Computed values

Formula & Symmetry & System & Method & Remark & Result \\
\hline
Y2CuO4 & Cmce, orthorhombic & - & Meep, on r²SCAN+U with the gap of HSE06 & - & wire-grid polarizer extinction ratio at 193 nm 8.0 dB; transmission of the wire grid at 193 nm 61 % \\
chalcopyrite magnesium silicon arsenide & I-42d, tetragonal & - & Meep, on r²SCAN with the gap of HSE06 & - & wire-grid polarizer extinction ratio at 193 nm 21.4 dB; transmission of the wire grid at 193 nm 33 % \\
MnAsO4 (manganese(III) arsenate) & P2_1/c, monoclinic & - & Meep, on r²SCAN+U with the gap of HSE06 & - & wire-grid polarizer extinction ratio at 193 nm 16.6 dB; transmission of the wire grid at 193 nm 41 % \\
Cd2GeSiP4 & I-4 & gap: HSE06, wavelength: 193, period: 100, width: 30, height: 150 & an index that was given by hand & with an index that was given by hand & wire-grid polarizer extinction ratio at 193 nm 18.1 dB; transmission of the wire grid at 193 nm 33 %; film n at 193 nm 1.38; extinction coefficient k of the film at 193 nm 2.53 \\
Sc2SiSe & Cmcm, orthorhombic & - & Meep, on r²SCAN & - & wire-grid polarizer extinction ratio at 193 nm 23.9 dB; transmission of the wire grid at 193 nm 30 % \\
PaV3O6 & R3 & - & Meep, on r²SCAN+U with the gap of HSE06 & - & wire-grid polarizer extinction ratio at 193 nm 24.5 dB; transmission of the wire grid at 193 nm 28 % \\
DyAlO3 & Pnma & - & Meep, on r²SCAN with the gap of HSE06 & - & wire-grid polarizer extinction ratio at 193 nm 0.2 dB; transmission of the wire grid at 193 nm 96 % \\